Calculated properties

amorphous InGaZnO₄, O atom (neighbours Ga at 1.85 Å (which has 3 O), Zn at 1.92 Å (5 O), In at 2.14 Å (5 O), Zn at 2.16 Å (4 O); 2.58 Å from the defect) at an O vacancy (charge +1; the missing O was bonded to 1 In, 1 Ga and 2 Zn; nearest metals Ga at 1.8 Å, Zn at 2.1 Å, Zn at 2.1 Å, In at 2.7 Å and In at 3.2 Å) | LAK on r2SCAN geometries (remark: a learned potential made the glass; this form is never the stable one in HSE06) | net s spin on the atom (in its PAW sphere): 0.005 electrons | net p spin on the atom (in its PAW sphere): 0.047 electrons